NbBS (R-3m)
functional: r2SCAN+rVV10
rigidity modulus: 52.3 GPa
E: 130 GPa
Poisson's ratio σ: 0.24
density: 5.33 g/cm^3
bulk modulus: 62.5 GPa
universal anisotropy factor AU: 6.7

La8Ge5As (I-4)
functional: r²SCAN
La 5d PDOS per atom integrated over occupied states: 2.0
La 4f PDOS per atom integrated over occupied states: 0.1
band center ε_4f − EF of occupied La states: -1.45 eV
Ge 4s PDOS per atom integrated over occupied states: 1.4
band center ε_4s − EF of occupied Ge states: -7.83 eV
Ge 4p PDOS per atom integrated over occupied states: 3.0

KAgSn2Br6 (#1)
functional: r2SCAN+rVV10
electric field gradient Vzz at K: 0.99 ×10²¹ V/m²
η of the EFG at K: 0.51
K quadrupolar coupling constant CQ (absolute value): 1.45 MHz
highest pure quadrupole resonance frequency of potassium: 0.756 MHz
electric field gradient Vzz at Ag: 5.78 ×10²¹ V/m²
η of the EFG at Ag: 0.48

YAu2Al2 (P4/nmm)
functional: r²SCAN
DOS at EF: 0.40 per eV per atom